{"compound": "pristine W(110)", "system": "reaction Mo(CO)6 → Mo(CO)5* + CO* at a full inhibitor layer of (dimethylamino)dimethyl(octyl)silane (bound by SiMe2(nOct)(NMe2) → SiC11H26N* + CH3*; 1.3 per nm²), less one molecule per cell,, 1.48 nm² slab cell, gas phase at 10 Pa", "method": "transition-state theory on r²SCAN+rVV10", "remark": "not checked against measurements; an upper limit; with estimated vibrations", "log10 of the site-normalized net reaction rate in s⁻¹ at 150 °C, with competing channels neglected": 4.2, "log10 of the site-normalized net reaction rate in s⁻¹ at 250 °C, with competing channels neglected": 4.2, "log10 of the site-normalized net reaction rate in s⁻¹ at 350 °C, with competing channels neglected": 4.1}
{"compound": "clean TiN (100) facet", "system": "reaction [C4H10N]* + Mo(CO)6 → [C4H10N]Mo(CO)5* + CO at a full inhibitor layer of butylamine (bound by BuNH2 → C4H10N* + ½ H2; 5.6 per nm²), less one molecule per cell,, surface cell area 1.78 nm²", "method": "r²SCAN+rVV10", "remark": "not checked against measurements", "reaction energy from the separated reactants to the adsorbed products [eV]": 0.33, "net reaction energy with reactants and products at infinite separation [eV]": 0.45}
{"compound": "bare amorphous HfO2 surface", "system": "reaction Ru(dmbd)(CO)3 → RuC9H10O3* (in which its C bonds to the surface's O; Ru(dmbd)(CO)3 = tricarbonyl(2,3-dimethylbutadiene)ruthenium), surface cell area 1.19 nm²", "method": "optB88-vdW//r²SCAN+rVV10", "remark": "r2SCAN+rVV10 missed its lab check on barriers; one patch of a glass that a learned potential made", "transition-state energy relative to the adsorbed state [eV]": 0.58, "transition-state energy relative to the separated reactants [eV]": -0.72}
{"compound": "amorphous SiO2 film surface with an areal OH density of 4.1/nm²", "system": "reaction O-H* + Ru(tmm)(CO)3 → O-Ru(CO)3(tmm·H)* (Ru(tmm)(CO)3 = tricarbonyl(trimethylenemethane)ruthenium) at a full inhibitor layer of benzoic acid (bound by PhCOOH + OH* → C7H5O2* + H2O; 3.4 per nm²), less one molecule per cell,, surface cell area 1.45 nm²", "method": "r²SCAN+rVV10", "remark": "one patch of a glass that a learned potential made; the slab has a lower form", "d(H–C) of the reacting pair at the TS [angstrom]": 1.23, "d(Ru–O) of the reacting pair at the TS [angstrom]": 3.09, "d(O–H) of the reacting pair at the TS [angstrom]": 1.62, "d(Ru–C) of the reacting pair at the TS [angstrom]": 2.44}
{"compound": "pristine Ru(0001)", "system": "reaction CCTBA → Co2(CO)5(C6H10)* + CO* (CCTBA = dicobalt hexacarbonyl tert-butylacetylene) at a full inhibitor layer of butanethiol (bound by BuSH → C4H9S* + ½ H2; 5.7 per nm²), less one molecule per cell,, surface cell area 1.57 nm²", "method": "optB88-vdW//r²SCAN+rVV10", "remark": "not checked against measurements; a spectator ligand has slipped on or left its metal; other bonds change too", "reaction energy from the separated reactants to the adsorbed products [eV]": 0.66}
{"compound": "pristine Cu(111)", "system": "reaction C5H9O2* → C5H9O* + O* at a full inhibitor layer of pivalic acid (bound by tBuCOOH → C5H9O2* + ½ H2; 3.4 per nm²), surface cell area 1.48 nm²", "method": "transition-state theory on optB88-vdW//r²SCAN+rVV10", "remark": "r2SCAN+rVV10 missed its lab check on layers' densities and losses; faster ways of decomposing weren't searched; other bonds change too; the product can fall back, so it assumes a further step that takes 1 s; the products may lie far above their lowest places; with estimated vibrations", "log10 of the site-normalized net reaction rate in s⁻¹ at 150 °C, with competing channels neglected": -19.0, "log10 of the site-normalized net reaction rate in s⁻¹ at 250 °C, with competing channels neglected": -15.4, "log10 of the site-normalized net reaction rate in s⁻¹ at 350 °C, with competing channels neglected": -13.0, "log10 of the site-normalized net reaction rate in s⁻¹ at 450 °C, with competing channels neglected": -11.3}